We ran DFT-PBEsol on NaClF2 (C2/m) and found that its average of the 6 shortest interatomic distances from the Na site is 2.358 Å.
We ran DFT (r2SCAN) on monoclinic NaTlIn<sub>2</sub>Cl<sub>4</sub> (P2/m) and found that its average of the 6 shortest interatomic distances from the Na site is 2.945 Å.